{"compound": "reactant-side complex (gas-phase ligand exchange, Ti(CH3)Cl3 + Al(C2H5)3 → Ti(C2H5)Cl3 + Al(C2H5)2(CH3))", "system": "calculated as a singlet", "method": "ωB97M-V//ωB97X-D3(BJ)", "remark": "not checked against measurements", "enthalpy at 298 K with respect to the infinitely separated reactants [kJ mol⁻¹]": -30.8}
{"compound": "the reactant complex of the gas-phase protolysis Rh(C2H4)2(acac) + PH3 → Rh(C2H4)2(PH2) + Hacac", "system": "singlet; Hacac: acetylacetone (enol), acac: acetylacetonate", "method": "r2SCAN-D4//ωB97X-D3(BJ)", "remark": "not checked against measurements", "enthalpy at 298 K with respect to the infinitely separated reactants [kJ mol⁻¹]": -59.5}
{"compound": "product-side complex on the gas-phase ligand-exchange pathway from InH2F + BH3 to InH3 + BH2F", "system": "calculated as a singlet", "method": "PBE0-D3(BJ)//ωB97X-D3(BJ)", "remark": "not checked against measurements", "enthalpy at 298 K with respect to the infinitely separated reactants [kJ mol⁻¹]": -136.0}
{"compound": "the reactant complex of the gas-phase protolysis HfI4 + HCOOH → Hf(HCOO)I3 + HI", "system": "singlet", "method": "PBE0-D3(BJ)//ωB97X-D3(BJ)", "remark": "not checked against measurements", "enthalpy at 298 K with respect to the infinitely separated reactants [kJ mol⁻¹]": -66.0}
{"compound": "pre-abstraction complex for Ga(CH3)3 + Br → Ga(CH2)(CH3)2 + HBr (gas phase)", "system": "S = 1/2", "method": "ωB97M-V//ωB97X-D3(BJ)", "remark": "not checked against measurements", "enthalpy at 298 K with respect to the infinitely separated reactants [kJ mol⁻¹]": -102.3}
{"compound": "initial complex formed between RhCl(CO) and SiHCl3 in the gas phase before the oxidative-addition step that yields RhH(SiCl3)Cl(CO)", "system": "S = 1", "method": "r2SCAN-D4//ωB97X-D3(BJ)", "remark": "not checked against measurements", "enthalpy at 298 K with respect to the infinitely separated reactants [kJ mol⁻¹]": -46.4}
{"compound": "the reactant complex of the gas-phase oxidative addition Cu(hfac) + HCl → CuH(hfac)Cl", "system": "singlet; hfac: hexafluoroacetylacetonate", "method": "ωB97M-V//ωB97X-D3(BJ)", "remark": "not checked against measurements", "enthalpy at 298 K with respect to the infinitely separated reactants [kJ mol⁻¹]": -58.4}
{"compound": "the reactant complex of the gas-phase ligand exchange Rh(C2H4)2(acac) + AlCl3 → Rh(C2H4)2Cl + Al(acac)Cl2", "system": "singlet; acac: acetylacetonate", "method": "r2SCAN-D4//ωB97X-D3(BJ)", "remark": "not checked against measurements", "enthalpy at 298 K with respect to the infinitely separated reactants [kJ mol⁻¹]": -130.5}
{"compound": "reactant-side complex (gas-phase ligand exchange, HfH2I2 + AlH3 → HfH3I + AlH2I)", "system": "calculated as a singlet", "method": "r2SCAN-D4//ωB97X-D3(BJ)", "remark": "not checked against measurements", "enthalpy at 298 K with respect to the infinitely separated reactants [kJ mol⁻¹]": -188.5}
{"compound": "reactant complex of the gas-phase oxidative addition Rh(hfac)(CO) + HCl → RhH(hfac)Cl(CO)", "system": "singlet; hfac: hexafluoroacetylacetonate", "method": "PW6B95-D3(BJ)//ωB97X-D3(BJ)", "remark": "not checked against measurements", "enthalpy at 298 K with respect to the infinitely separated reactants [kJ mol⁻¹]": -82.7}
{"compound": "pre-reaction complex of the gas-phase insertion WBr5 + GeH2 → W(GeH2Br)Br4", "system": "S = 1/2", "method": "r2SCAN-D4//ωB97X-D3(BJ)", "remark": "not checked against measurements; strong spin-orbit coupling is left out", "enthalpy at 298 K with respect to the infinitely separated reactants [kJ mol⁻¹]": -130.6}
{"compound": "PtF5I···HI precursor complex on the gas-phase protolysis pathway to PtF4I2 + HF", "system": "S = 1", "method": "PW6B95-D3(BJ)//ωB97X-D3(BJ)", "remark": "not checked against measurements; strong spin-orbit coupling is left out", "enthalpy at 298 K with respect to the infinitely separated reactants [kJ mol⁻¹]": -62.6}
{"compound": "reactant-side complex (gas-phase ligand exchange, WHCl5 + BH3 → WH2Cl4 + BH2Cl)", "system": "calculated as a singlet", "method": "ωB97M-V//ωB97X-D3(BJ)", "remark": "not checked against measurements", "enthalpy at 298 K with respect to the infinitely separated reactants [kJ mol⁻¹]": -33.7}
{"compound": "reactant complex of the gas-phase abstraction Ru(cod)(CO)3 + Cl → Ru(cyclo[CH2CH2CHCHCH2CHCHCH])(CO)3 + HCl", "system": "doublet; cod: 1,5-cyclooctadiene", "method": "r2SCAN-D4//ωB97X-D3(BJ)", "remark": "not checked against measurements", "enthalpy at 298 K with respect to the infinitely separated reactants [kJ mol⁻¹]": -167.9}
{"compound": "reactant complex of the gas-phase ligand exchange NiH(tmeda)Cl + AlH3 → NiH2(tmeda) + AlH2Cl", "system": "triplet; tmeda: tetramethylethylenediamine", "method": "PW6B95-D3(BJ)//ωB97X-D3(BJ)", "remark": "not checked against measurements; a ground state's spin is unsure", "enthalpy at 298 K with respect to the infinitely separated reactants [kJ mol⁻¹]": -159.3}
{"compound": "product complex of the gas-phase reaction Ru(cyclo[CHCHCHCHN])(EtCp) + Si(O)(OSiH3)3 → Ru(cyclo[C(CHCH3)CHCHCHCH])(cyclo[CHCHCHCHN]) + Si(OH)(OSiH3)3", "system": "doublet; second reactant: a molecular model of a non-bridging oxygen, which is an Si-O radical; surface modeled: silica", "method": "PBE0-D3(BJ)//ωB97X-D3(BJ)", "remark": "not checked against measurements", "enthalpy at 298 K with respect to the infinitely separated reactants [kJ mol⁻¹]": -197.8}
{"compound": "ligand-transfer intermediate in the gas-phase reaction Ga(C2H5)3 + Ga(CH3)3 → Ga(C2H5)2(CH3) + Ga(C2H5)(CH3)2", "system": "off-path singlet with both the original and the newly formed bonds", "method": "ωB97M-V//ωB97X-D3(BJ)", "remark": "not checked against measurements", "enthalpy at 298 K with respect to the infinitely separated reactants [kJ mol⁻¹]": -25.2}
{"compound": "reactant complex of the gas-phase abstraction Sc(Me-amd)3 + CH3 → Sc(CH3NC(CH3)NCH2)(Me-amd)2 + CH4", "system": "doublet; Me-amd: N,N'-dimethylacetamidinate", "method": "ωB97M-V//ωB97X-D3(BJ)", "remark": "not checked against measurements", "enthalpy at 298 K with respect to the infinitely separated reactants [kJ mol⁻¹]": -10.2}
{"compound": "the product complex of the gas-phase abstraction Ir(acac)3 + OH → Ir(CH3C(O)CHC(CH2)O)(acac)2 + H2O", "system": "doublet; acac: acetylacetonate", "method": "ωB97M-V//ωB97X-D3(BJ)", "remark": "not checked against measurements", "enthalpy at 298 K with respect to the infinitely separated reactants [kJ mol⁻¹]": -124.2}
{"compound": "product complex of the gas-phase silylation Rh(Me-amd)(CO)2 + Si2H6 → Rh(SiH3)(CO)2 + SiH3N(C(CH3)(NCH3))(CH3)", "system": "singlet; Me-amd: N,N'-dimethylacetamidinate", "method": "ωB97M-V//ωB97X-D3(BJ)", "remark": "not checked against measurements", "enthalpy at 298 K with respect to the infinitely separated reactants [kJ mol⁻¹]": -100.8}
{"compound": "reactant-side complex (gas-phase ligand exchange, Sc(C2H5)Cl2 + Zn(C2H5)2 → Sc(C2H5)2Cl + Zn(C2H5)Cl)", "system": "calculated as a singlet", "method": "PBE0-D3(BJ)//ωB97X-D3(BJ)", "remark": "not checked against measurements", "enthalpy at 298 K with respect to the infinitely separated reactants [kJ mol⁻¹]": -122.6}
{"compound": "product complex of the gas-phase protolysis Cu(P(CH3)3)(acac) + HI → Cu(P(CH3)3)I + Hacac", "system": "singlet; Hacac: acetylacetone (enol), acac: acetylacetonate", "method": "r2SCAN-D4//ωB97X-D3(BJ)", "remark": "not checked against measurements", "enthalpy at 298 K with respect to the infinitely separated reactants [kJ mol⁻¹]": -100.9}
{"compound": "an intermediate of the gas-phase ligand exchange Mo(CH2CHCH2)Cp(CO)2 + AlH(CH3)2 → MoHCp(CO)2 + Al(CH2CHCH2)(CH3)2", "system": "singlet, with both the old and the new bonds", "method": "PBE0-D3(BJ)//ωB97X-D3(BJ)", "remark": "not checked against measurements", "enthalpy at 298 K with respect to the infinitely separated reactants [kJ mol⁻¹]": -41.5}
{"compound": "product-complex minimum on the gas-phase potential energy surface for the protolysis Si(OCH3)3(OH) + H2O → Si(OCH3)2(OH)2 + CH3OH", "system": "calculated as a singlet", "method": "PBE0-D3(BJ)//ωB97X-D3(BJ)", "remark": "not checked against measurements", "enthalpy at 298 K with respect to the infinitely separated reactants [kJ mol⁻¹]": -32.4}